Calculated properties

CoPtNi (P3m1) by EAM (force field) → elastic constant C44 53.78 GPa, Poisson's ratio (Hill average) 0.360, longitudinal speed of sound in a polycrystal 4.316 km/s, transverse speed of sound in a polycrystal 2.019 km/s, elastic Debye temperature 293.9 K
ordered In<sub>0.5</sub>Ga<sub>1.5</sub>O<sub>3</sub> (R3, rhombohedral) by r2SCAN → elastic constant C44 77.20 GPa, Poisson's ratio (Hill average) 0.315, longitudinal speed of sound in a polycrystal 7.005 km/s, transverse speed of sound in a polycrystal 3.640 km/s, elastic Debye temperature 556.6 K